{"formula": "one added water molecule (whole or as two hydroxyls) in amorphous In-Ga-Zn oxide (In:Ga:Zn = 10:1:1)", "case": "mean over sites beside voids, Fermi level at the conduction band minimum, against water vapour", "xc": "HSE06 (relaxed in HSE06)", "remark": "a learned potential made the glass; not checked against measurements, and a related check on crystals missed; without dispersion", "formation energy (charge 0, as two hydroxyls) [eV]": -1.19, "formation energy (charge 0, as a whole molecule) [eV]": -0.48}
{"formula": "reaction Ti(CH3CH(CH3)O)2* + H* → Ti(CH3CH(CH3)O)* + CH3CH(CH3)OH* on N/Ti-terminated TiN(100)", "xc": "rev-vdW-DF2", "remark": "this method puts whole depositions too far uphill", "energy of reaction with all species adsorbed separately [eV]": 2.08}
{"formula": "Mg at the symmetric Σ9 (221)[1-10] tilt GB in Cu (fcc)", "case": "solute concentration per unit boundary area: 1.3 nm⁻²", "xc": "DFT (r2SCAN)", "remark": "this method missed its lab check", "segregation energy at the most stable site, relative to the most stable site in bulk Cu (negative = bound) [eV]": -0.33}
{"formula": "hydrogen-terminated silicon (111) with one hydrogen atom on each outermost silicon atom", "case": "Ru atom (bonded to 4 O) of intact adsorbed RuO4, 0.87 nm⁻² coverage", "xc": "PBEsol ΔSCF on r2SCAN+rVV10 geometries", "remark": "its lab check passed, but had no case like this; its calibration, in a metal, may not carry over; at best metastable, as a reacted form is lower; a bond of the surface opens; less sure, as electrons probably drifted into a level that the hole pulls down; functionals disagree widely; less sure for a transition metal in a compound", "E_B(Ru 3d5/2) (adsorbate-free surface E_vac = 0, calibrated to one experimental line) [eV]": 287.93}
{"formula": "amorphous indium-zinc oxide (1:2 In:Zn)", "case": "In atom (bonded to 5 O; 3.06 Å from the defect) at interstitial H (charge -1; as H on metal; nearest metals In at 1.9 Å, In at 1.9 Å, In at 3.1 Å, Zn at 3.1 Å and Zn at 3.2 Å)", "xc": "LAK on r2SCAN geometries", "remark": "such values missed their lab check, which had only other elements; a learned potential made the glass; usually not the lowest form at this charge", "¹¹⁵In nuclear quadrupole coupling constant (C_Q) [MHz]": -289}
{"formula": "underdense amorphous InGaZnO₄ of density 4.75 g/cm³", "case": "O atom (bonded to 2 Ga and 1 Zn; 3.35 Å from the defect) at interstitial H (charge -1; as H on metal; nearest metals Ga at 1.6 Å, Ga at 2.0 Å, Ga at 2.8 Å, Zn at 3.3 Å and In at 3.4 Å)", "xc": "DFT (r2SCAN)", "remark": "such values missed their lab check; a learned potential made the glass; usually not the lowest form at this charge", "C_Q(¹⁷O) [MHz]": 5.74, "asymmetry parameter η of the electric field gradient tensor": 0.55}
{"formula": "one Al atom on a free-standing 1H-MoS₂ sheet with a MoS3 vacancy complex cut from the top side, three S neighbours of the missing Mo being absent", "xc": "HSE06+rVV10 on r2SCAN+rVV10 geometries", "remark": "the same calculation in r2SCAN+rVV10 missed its lab check; the top is a crossing of two electronic states", "E_TS − E_free atom for penetration through the sheet [eV]": -4.41, "transition-state energy for passing through the sheet, relative to an adatom on the pristine sheet [eV]": -2.73}
{"formula": "the gas-phase reaction PtMe2(cod) + HF → PtMeF(cod) + CH4", "case": "cod: 1,5-cyclooctadiene", "xc": "transition-state theory on ωB97M(2)//PBE0-D3(BJ)", "remark": "not checked against measurements; the barrier from the reactants' complex may be much higher", "decadic logarithm of the rate per molecule (s⁻¹) at T = 200 °C with 100 Pa of the co-reactant": -6.7, "decadic logarithm of the rate per molecule (s⁻¹) at T = 300 °C with 100 Pa of the co-reactant": -5.1, "decadic logarithm of the rate per molecule (s⁻¹) at T = 400 °C with 100 Pa of the co-reactant": -3.9}